NaMgVO4 (Cmcm)
functional: r2SCAN
ΔEf: -2.70 eV/atom

YAlN2 (P3m1)
functional: r2SCAN
mh* (harmonic average over directions): 1.806 m₀

Hf4Cr (I4/m), at 6 GPa
functional: r2SCAN
mean density of states in a window of roughly ±0.2 eV centred on EF: 1.131 states/eV per atom

Nb5Mo3 (P4/mmm), +1% biaxial strain in the (100) plane
functional: r2SCAN+D3(BJ)-ATM
mean density of states in a window of roughly ±0.2 eV centred on EF: 0.779 states/eV per atom
energy difference ΔE with respect to the unstrained lattice: 4.578 meV per atom
average of the two in-plane principal stresses (tension taken as positive): 4.051 GPa

BaCaPbBi (Pmmm)
functional: r2SCAN
remark: without LO-TO splitting
maximum zone-center phonon frequency (no LO-TO splitting): 133 1/cm

Ta2V3Ge (R-3m)
functional: PBEsol
ρλ figure of merit for basal-plane transport: 11.61 10⁻¹⁶ Ω m²
ρλ figure of merit for c-axis transport: 11.66 10⁻¹⁶ Ω m²
Poisson's ratio νH in the Hill approximation: 0.327
speed of sound (longitudinal, polycrystalline): 5.316 km s⁻¹
aggregate shear-wave velocity VS: 2.697 km s⁻¹
θD from the mean sound velocity: 367.9 K

BaCaCu2Ag2 (P-3m1)
functional: LDA
ΔEf: -0.10 eV/atom

CoPdAg2In (P3m1), +2.4% biaxial strain in the (0001) plane, other dimensions held
functional: MACE-MPA-0 (machine-learned potential)
energy difference ΔE with respect to the unstrained lattice: 12.47 meV per atom
average of the two in-plane principal stresses (tension taken as positive): 4.212 GPa

CaMg3Se4 (Cm), at 2 GPa
functional: r2SCAN
static εr: 10.4

TaNb5N6 (R32)
functional: SevenNet-l3i5 (machine-learned potential)
ΔEf: -1.13 eV/atom

TiNbGaAl (Pmmm), -1% biaxial strain in the (100) plane
functional: r2SCAN
volume: 15.9 Å3/atom

Li3AgI4 (I-42m)
functional: r2SCAN+SOC
volume: 33.5 Å3/atom

SrIrNi (Imma)
functional: SCAN
remark: doubtful: it includes the strain energy of another functional's geometry
ΔEf: -0.19 eV/atom

CaPt3Si (I4mm)
functional: r2SCAN
phonon resistivity ρph perpendicular to c at T = 300 K: 18.11 μΩ-cm
phonon-limited resistivity along the c axis at 300 K: 16.13 μΩ-cm
electron-phonon coupling constant λ: 0.154
electron mean free path λ (300 K): 20.05 nm

Pd4InGaAl4 (C2/m), -2% uniaxial strain along [001]
functional: HISS
calculated band gap: 0.00 eV

ZrSnSe4 (P2/m)
functional: rVV10
volume: 27.1 Å3/atom